Simulation summary

According to r2SCAN+rVV10 + harmonic transition-state theory on rescaled rev-vdW-DF2 geometries and vibrations, S penetration into Nb(110) (sulfur coverage 1.6 nm⁻², from the most favorable site on the surface to the most favorable one at most 2.15 Å beneath it) (remark: not checked against measurements) has a log₁₀(k/s⁻¹) at 200 °C of -16.3, a log₁₀(k/s⁻¹) at 300 °C of -11.3 and a log₁₀(k/s⁻¹) at 400 °C of -7.8. At the CCSD(T) with measured sublimation enthalpies level, the reaction NiCl2(g) + HCHO(g) → Ni(s) + CO(g) + 2 HCl(g) shows a Δ$_{r}$H(298 K) of -1.20 eV. At the HSE06 on r2SCAN geometries level, an O atom (bonded to 2 In and 2 Zn; 3.75 Å from the defect) at an O vacancy holding one H (charge +1; as H on metal; the missing O was bonded to 2 In, 1 Ga and 1 Zn; nearest metals Ga at 1.8 Å, Zn at 2.1 Å, In at 2.2 Å, In at 2.5 Å and In at 3.4 Å) in a-InGaZnO (In:Ga:Zn = 3:2:1) (remark: such values missed their lab check; a learned potential made the glass) shows a NQCC C_Q for ¹⁷O of -1.79 MHz. At the GGA-PBEsol level, wurtzite AlN co-doped with Mg (16.7% of cation sites) and Ti (16.7% of cation sites) (uniform switching path through layered-hexagonal, (0001) film, ε$_{biax}$ = 0%, one quasirandom Al$_{32}$Mg$_{8}$Ti$_{8}$N$_{48}$ cell) (remark: the same calculation in r2SCAN+rVV10 missed its lab check; real films switch at far lower fields) shows an intrinsic E$_{c}$ from the steepest slope of the path (forward) of 21.9 MV/cm and a backward intrinsic coercive field (maximum-slope estimate from the switching path) of 21.4 MV/cm. At the G0W0@ωB97X-D3(BJ)//ωB97X-D3(BJ) level, gaseous LaH2(OH) (name: dihydrido(hydroxo)lanthanum) (remark: not checked against measurements) shows a binding energy of the occupied level numbered 7 from the HOMO, degenerate sets counted once of 30.0 eV. At the HSE level, N$_\text{i}$ migration in zinc-blende ZnS (path: the lowest for long-range travel, charge -1) (remark: a rival form or path lies close; not checked against measurements) shows a lowest eigenvalue of the saddle-point elastic dipole tensor relative to the orientation-averaged ground state (positive for lattice expansion) of -4.0 eV, an intermediate principal value of the saddle-point elastic dipole tensor relative to the orientation-averaged ground state (positive = expansive) of 1.1 eV and a largest eigenvalue of ΔP$_{ij}$ = P$_{ij}$(saddle) − ⟨P$_{ij}$(ground state)⟩ averaged over orientations (positive for lattice expansion) of 4.2 eV. At the r2SCAN on HSE06 geometries level, an oxygen divacancy (v$_\text{O}$–v$_\text{O}$) in β-Ga$_{2}$O$_{3}$ (space group No. 12) (charge +1, spin 1/2, on the O site with 3 Ga at a mean 1.91 Å and the O site with 3 Ga at a mean 1.87 Å, about C1 symmetry, nucleus: Ga with 2 O at 1.90 to 1.92 Å and 1 Ga at 2.56 Å, with the most spin) (remark: this charge is never the stable one; the sign means little, as η is near 1) shows a nuclear quadrupole coupling constant (NQCC) of gallium-69 of 42.5 MHz. According to r2SCAN on HSE06 geometries, the W–Ba complex (W$_\text{Hf}$–Ba$_\text{Hf}$) in monoclinic HfO$_{2}$ (charge +1, spin 1/2, about C1 symmetry, nucleus: O with 3 Hf at 2.01 to 2.88 Å, 1 O at 2.03 Å and 1 Ba at 2.45 Å, 2.03 Å from the atom with the most spin) (remark: a lower, rearranged state exists) has a ¹⁷O C$_{Q}$ of -5.51 MHz and a Voronoi spin population of the atom of 0.405 electrons. According to r2SCAN + harmonic transition-state theory, a Si dangling bond (backed by two Si and one Ge, a centre of the Pb family) near the interface of SiO2 on Si0.75Ge0.25(001) strained to Si (0.9 Å into the Si0.75Ge0.25 from interface 1, total charge 0, reaction: Si-H + NH3 → Si-NH2 + H2) (remark: one path at one site in one model; only H's modes are counted, with one too many at the saddle; no tunnelling; not checked against measurements) has a KIE (k$_{H}$/k$_{D}$) of the forward reaction at 125 °C of 1.9, a KIE (k$_{H}$/k$_{D}$) of the forward reaction at 400 °C of 1.4, a hydrogen-to-deuterium isotope effect on the backward reaction rate at 125 °C of 0.9 and a hydrogen-to-deuterium isotope effect on the backward reaction rate at 400 °C of 1.1. At the DFT-LDA level, wurtzite GaN with Sr on 16.7% of the cation sites and Sn on 16.7% of the cation sites (stress-free, one quasi-random Ga32Sr8Sn8N48 cell, single domain) (remark: not checked against measurements; the gap is narrow, which makes responses unsure; linear only in small strains) shows a stiffness tensor element c$_{11}$ of 239 GPa, a stiffness tensor element c$_{12}$ of 112 GPa, a stiffness tensor element c$_{13}$ of 95 GPa, a stiffness tensor element c$_{33}$ of 245 GPa and a stiffness tensor element c$_{44}$ of 59 GPa. According to HSE06 on r2SCAN geometries, an O atom (bonded to 3 Ga; 2.47 Å from the defect) at an O vacancy with one H 2.1 Å away (charge -1; as H on metal; the missing O was bonded to 3 Ga; the metals nearest to the vacant site are Ga at 1.5 Å, Ga at 1.7 Å, Ga at 2.5 Å, Ga at 3.5 Å and Zn at 3.5 Å) in amorphous GaZnO_x (Ga/Zn = 5/1) (remark: such values missed their lab check; a learned potential made the glass; metals trap two of the electrons; the sign means little, as η is near 1) has a NQCC C_Q for ¹⁷O of 3.56 MHz. According to LAK with a full core hole on r2SCAN geometries, the mean spectrum of 8 random O atoms in amorphous In-Ga-Zn oxide (In:Ga:Zn = 2:1:1) (defect-free, quenched sample 6, 1 eV broadening, energy scale calibrated to ZnO's measured peak) (remark: not checked against measurements; a learned potential made the glass) has an O K-edge σ$_{abs}$ at peak 1 of 2 of 0.98 Mb and a σ$_{peak}$ (O K-edge, 2nd of 2 peaks) of 0.72 Mb.